Computed values

When substitutional Ti on the Pd site in amorphous Pd₈₀Si₂₀ (site average) is calculated with DFT-r2SCAN (remark: a learned potential made the glass), the QTAIM charge of Ti is 1.56 e, the atomic volume of Ti from Bader analysis is 9.5 Å3, the on-site magnetic moment of Ti is 0 μB and the nearest-neighbor distance of Ti is 2.54 Å. When a Ti-for-Si substitution adjacent to an Al-for-Si substitution in beta-silicon nitride (charge -1, atom: Ti with 4 N at 1.83 to 1.90 Å, part of the defect) is calculated with DFT-r2SCAN, the ground-state partial charge on titanium from Bader analysis is 2.03 e. When interstitial Ti in a-SiN:H with 20 at.% H (charge state q = +3, lowest-energy site per supercell, averaged over supercells) is calculated with DFT-r2SCAN (remark: the glass is a bond-switching model), the QTAIM charge of Ti is 1.85 e and the total spin magnetic moment is 1 μB. We ran r2SCAN on r2SCAN+rVV10 geometries on a Ti atom (in C6H18N3Ti; bonded to 3 N, and to 2 N of the surface) of the adsorbed product of the step Ti(NMe2)4 → Ti(NMe2)3* + NMe2* on bare AlN(10-10) (coverage 1.08 per nm²) (remark: the product may have lower forms) and found that its Bader effective charge of titanium in the ground state is 2.02 e. When a vacant Ti site adjacent to a F-for-O substitution in rutile titanium dioxide (charge -3, atom: Ti with 5 O at 1.78 to 2.10 Å and 1 F at 1.95 Å, 1.9 Å from the defect) is calculated with DFT-r2SCAN, the ground-state partial charge on titanium from Bader analysis is 2.33 e and the Ti Bader charge variation ΔQ with respect to the perfect lattice is -0.01 e. We ran DFT-r2SCAN on a Ti-for-Ru substitution in Al3 Ru2 in #139 and found that its q_Bader(Ti) is 1.11 e, its atomic magnetic moment of titanium is 0 μB, its relaxation volume ΔV_rel is 5.9 Å3, its closest Ti-Ru contact is 2.50 Å and its closest Ti-Al contact is 2.70 Å. We ran DFT-r2SCAN on Ti migration by the vacancy mechanism in Nb4N3 in I4/mmm (on Nb's site, paired with a vacancy of Nb) and found that its Q_B(Ti, TS) from Bader charge analysis is 1.49 e, its m_Ti at the TS is 0 μB, its saddle-point relaxation volume is 1.6 Å3 and its minimum Ti-N distance at the transition state is 1.89 Å. We ran r2SCAN on r2SCAN+rVV10 geometries on a Ti atom (bonded to 4 O, and to 2 O of the surface) of intact adsorbed Ti(OiPr)4 on hydroxylated m-HfO₂(1̄11) slab with 2.3 singly coordinated and 2.3 bridge-bonded OH groups per nm² of surface (0.57 nm⁻² coverage) and found that its Bader effective charge of titanium in the ground state is 2.30 e, its Bader atomic charge q(Ti) in the core-hole final state, hole charge counted is 2.08 e and its adsorbate Bader electron gain in the core-hole state (overstates charge transfer) is 0.33.